{"formula": "orthorhombic N2SiZn", "case": "substitutional Sb impurity at the Si site (Sb_Si), 1 in 8", "xc": "DD-RSH-CAM", "calculated largest gap near EF [eV]": 2.576, "calculated electronic gap between occupied and empty levels [eV]": 1.590, "total spin moment ms of the cell [μB]": 1, "maximum local spin moment [μB]": 0.216}
{"formula": "AuCdCsSe2", "sg": "#12", "xc": "mBEEF", "calculated largest gap near EF [eV]": 2.430, "calculated electronic gap between occupied and empty levels [eV]": 2.430}